Calculated properties

| formula | system | theory | remark | result |
|---|---|---|---|---|
| tetragonal (P42/nmc) HfO2 with La on 6.25% of the cation sites, Gd on 6.25% of the cation sites and compensating vacancies on 3.12% of the O sites | stress-free, one quasi-random Hf28La2Gd2O62 cell | r²SCAN+rVV10 | not checked against measurements; the tetragonal cell is distorted, and is tetragonal only on average | shortest lattice parameter of the pseudocubic cell 5.111 Å; intermediate pseudocubic lattice parameter 5.116 Å; length of the longest pseudocubic cell edge 5.186 Å |
| tetragonal (P42/nmc) Hf0.5Zr0.5O2 with Gd on 6.25% of the cation sites, Ti on 3.12% of the cation sites and compensating vacancies on 1.56% of the O sites | stress-free, one quasi-random Zr15Hf14Gd2TiO63 cell | HSE06 on r²SCAN+rVV10 geometries | not checked against measurements; 4f levels left out | shift of the highest occupied level from its position in the polar Pca2_1 phase, using anion alignment -0.11 eV; CBM relative to the polar Pca21 phase's CBM, anion-aligned 0.80 eV |